Simulation summary

1. MoNi2Zn, (110) film, about 7 Å thick, with Cr for the outermost Mo: PBEsol density of electronic states g(E) within roughly 0.2 eV on either side of the Fermi level 0.787 states/eV per atom, degree of spin polarisation around E$_{F}$ 18.56 %, maximum atom-resolved spin moment 2.688 Bohr magnetons
2. TaWMoP$_{3}$ (R3), neutral W interstitial ($\mathrm{W_{i}}$), cell size N$_{atoms}$ = 24: PBEsol density of electronic states g(E) within roughly 0.4 eV on either side of the Fermi level 0.435 states/eV per atom
3. Pb$_{5}$SnS$_{4}$Se$_{2}$ (P$\bar{3}$m1): PBEsol softest optical mode frequency at q = 0 (negative if unstable) 24.95 cm⁻¹
4. MnPd4Cu4, (110) film, about 11 Å thick (on the ordered crystal's own axes), with Au for the outermost Cu: HSE06 net spin moment 0.5 μB/atom
5. MgTiNi$_{2}$Sb$_{2}$ (I$\bar{4}$2d), Co substituting for Ni (CoNi), 1 in every 8 substituted: LDA (remark: doubtful: it includes the strain energy of another functional's geometry) substitution energy 0.4 eV
6. cubic SrSnO$_{3}$: HSE06 cell parameter a 4.060 Å, ρ$_{calc}$ 6.312 g/cm3, mean NN distance 2.198 Å, average distance between Sn and its 6 nearest neighbours 2.030 Å; vs measured: SrSnO3 (orthorhombic, Pnma): density 6.56 g/cm³ (powder, X-ray density)
7. Al (I4/mmm), Bi substituting for Al, 1 in 36: rVV10 substitution energy 1.9 eV
8. IrPt$_{2}$Sn$_{4}$ (R$\bar{3}$m): PET-OMat-S (machine-learned potential) softest optical mode frequency at q = 0 (negative if unstable) 46.67 cm⁻¹